Simulation summary

H/Si(110) (1 ML, one H on each top Si), Hf atom (in Cl3Hf; bonded to 3 Cl, and to Si of the surface) of the adsorbed product of the step Si-H* + HfCl4 → Si-HfCl3* + HCl, surface coverage 0.80 nm⁻²
functional: r2SCAN ΔSCF on r2SCAN+rVV10 geometries
remark: not checked against measurements; the product may have lower forms; less sure, as electrons probably drifted into a level that the hole pulls down; less sure for a transition metal in a compound
core-level Hf 4f7/2 binding-energy shift (relative to Hf bonded to 4 Cl in gaseous HfCl4): -2.57 eV
final-state (screening) part of the Hf 4f7/2 shift (relative to Hf bonded to 4 Cl in gaseous HfCl4): -2.15 eV

the aqueous cleavage of the Si-O bond of Si(OH)3-OGa(OH)2(H2O) (a cluster model of a silicate of Ga) by HF, 3 further explicit waters, etchant at 1 mol/L, associative path
functional: ωB97M-V/SMD//B3LYP-D4
remark: this method missed its lab check; the metal has fewer neighbors than in many solids, so may react far more easily than its film; the metal may hold too few waters; forms with a further bridge, which can be much lower, were left out
Gibbs energy barrier at 25 °C (largest rise from the reactants or any minimum reached first): 49.6 kJ/mol
log10 of the Eyring rate per bond in s⁻¹ (25 °C, 1 mol/L of etchant): 4.1